crystal; space group; functional; result
delafossite CuInO2; R-3m; r2SCAN; "average on-site harmonic force constant for copper 174 N/m; average on-site harmonic force constant for indium 262 N/m; average on-site harmonic force constant for oxygen 215 N/m"
Sc2C; #164; r2SCAN; "average on-site harmonic force constant for scandium 147 N/m; average on-site harmonic force constant for carbon 151 N/m"
Ba3Mn2ZrO9; #194; r2SCAN+U; "average on-site harmonic force constant for barium 107 N/m; average on-site harmonic force constant for manganese 437 N/m; average on-site harmonic force constant for zirconium 342 N/m; average on-site harmonic force constant for oxygen 179 N/m"
CsBC3BrF9; #198; r2SCAN; "average on-site harmonic force constant for cesium 24 N/m; average on-site harmonic force constant for boron 503 N/m; average on-site harmonic force constant for carbon 697 N/m; average on-site harmonic force constant for bromine 100 N/m; average on-site harmonic force constant for fluorine 248 N/m"
SiOF2; P21; r2SCAN+rVV10; "average on-site harmonic force constant for silicon 850 N/m; average on-site harmonic force constant for oxygen 440 N/m; average on-site harmonic force constant for fluorine 240 N/m"
Ba2YWO6; #12; r2SCAN+U; "average on-site harmonic force constant for barium 87 N/m; average on-site harmonic force constant for yttrium 263 N/m; average on-site harmonic force constant for tungsten 521 N/m; average on-site harmonic force constant for oxygen 165 N/m"
Cs2SnGe3O9; P63/m; r2SCAN; "average on-site harmonic force constant for cesium 42 N/m; average on-site harmonic force constant for tin 427 N/m; average on-site harmonic force constant for germanium 586 N/m; average on-site harmonic force constant for oxygen 263 N/m"
ZnCrN2; #33; r2SCAN; "average on-site harmonic force constant for zinc 136 N/m; average on-site harmonic force constant for chromium 354 N/m; average on-site harmonic force constant for nitrogen 232 N/m"
Ag2In2SiS6; #9; r2SCAN; "average on-site harmonic force constant for silver 37 N/m; average on-site harmonic force constant for indium 150 N/m; average on-site harmonic force constant for silicon 316 N/m; average on-site harmonic force constant for sulfur 143 N/m"
YPS4; #142; r2SCAN; "average on-site harmonic force constant for yttrium 100 N/m; average on-site harmonic force constant for phosphorus 398 N/m; average on-site harmonic force constant for sulfur 154 N/m"
Rb3FeS3; #14; r2SCAN+rVV10; "average on-site harmonic force constant for rubidium 33 N/m; average on-site harmonic force constant for iron 181 N/m; average on-site harmonic force constant for sulfur 92 N/m"
YAl3O6; #15; r2SCAN; "average on-site harmonic force constant for yttrium 232 N/m; average on-site harmonic force constant for aluminum 411 N/m; average on-site harmonic force constant for oxygen 278 N/m"
pyrochlore Tm2V2O7; -; r2SCAN+U; "average on-site harmonic force constant for thulium 205 N/m; average on-site harmonic force constant for vanadium 291 N/m; average on-site harmonic force constant for oxygen 194 N/m"
Zn2Ni3O8; #186; r2SCAN+U; "average on-site harmonic force constant for zinc 181 N/m; average on-site harmonic force constant for nickel 555 N/m; average on-site harmonic force constant for oxygen 258 N/m"
KTl(CN)4; #88; r2SCAN; "average on-site harmonic force constant for potassium 18 N/m; average on-site harmonic force constant for thallium 185 N/m; average on-site harmonic force constant for carbon 710 N/m; average on-site harmonic force constant for nitrogen 630 N/m"
LaPN2; #15; r2SCAN; "average on-site harmonic force constant for lanthanum 153 N/m; average on-site harmonic force constant for phosphorus 435 N/m; average on-site harmonic force constant for nitrogen 259 N/m"
Ba6P3O; #36; r2SCAN+rVV10; "average on-site harmonic force constant for barium 62 N/m; average on-site harmonic force constant for phosphorus 57 N/m; average on-site harmonic force constant for oxygen 70 N/m"
Cs4Ga2Se5; P-1; r2SCAN+rVV10; "average on-site harmonic force constant for cesium 28 N/m; average on-site harmonic force constant for gallium 157 N/m; average on-site harmonic force constant for selenium 91 N/m"
TbAsO4; I41/amd; r2SCAN; "average on-site harmonic force constant for terbium 240 N/m; average on-site harmonic force constant for arsenic 804 N/m; average on-site harmonic force constant for oxygen 270 N/m"
Ca2TeO5; C2/c; r2SCAN; "average on-site harmonic force constant for calcium 132 N/m; average on-site harmonic force constant for tellurium 745 N/m; average on-site harmonic force constant for oxygen 217 N/m"
Se2Cl2; #14; r2SCAN+rVV10; "average on-site harmonic force constant for selenium 142 N/m; average on-site harmonic force constant for chlorine 65 N/m"
AlTe; #12; r2SCAN+rVV10; "average on-site harmonic force constant for aluminum 130 N/m; average on-site harmonic force constant for tellurium 106 N/m"
Sc4SeS5; C2/m; r2SCAN; "average on-site harmonic force constant for scandium 129 N/m; average on-site harmonic force constant for selenium 114 N/m; average on-site harmonic force constant for sulfur 113 N/m"
Ca3Al2As4; #58; r2SCAN; "average on-site harmonic force constant for calcium 77 N/m; average on-site harmonic force constant for aluminum 133 N/m; average on-site harmonic force constant for arsenic 122 N/m"